Computed values

Formula, Case, Functional, Remark, Thermodynamically stable charge state across the entire band gap of Si [e]
Si dangling bond (backed by three O) with added H near the interface of SiO2 on Si(110), "z = 4.3 Å into amorphous SiO2, with z = 0 at interface 2", HISS, one site in one model; shallow levels aren't counted; a lower structure may be missing, 0.00
Si dangling bond (backed by two N and one O) with added Cl near the interface of Si4O5N2 on Si(001), "z = 1.9 Å into amorphous Si4O5N2, with z = 0 at interface 1", HISS, one site in one model; shallow levels aren't counted; a lower structure may be missing, 0.00
interstitial H near the interface of Si3N4 on Si(001), "0.5 Å into the Si from interface 1, bonded to 1 N at charge +1, bonded to 2 Si at charge -1", r2SCAN meta-GGA, one site in one model; shallow levels aren't counted, 1
oxygen vacancy (V_O) in the vicinity of the HfO2/Si(001) interface, "lower Si(001)/a-HfO2 interface (interface 2), 5.2 Å into the a-HfO2, site bonded to 3 Hf", r2SCAN meta-GGA, one site in one model; shallow levels aren't counted; the defect moves or rebonds away from this site; a nearby site is lower; a lower structure may be missing, 2
an O vacancy near the interface of HfO2/SiO2 on Si(001), "4.5 Å into the amorphous HfO2 from interface 2, the first interface of SiO2 with HfO2, at a site bonded to 3 Hf", r2SCAN meta-GGA, one site in one model; shallow levels aren't counted; a lower structure may be missing, 2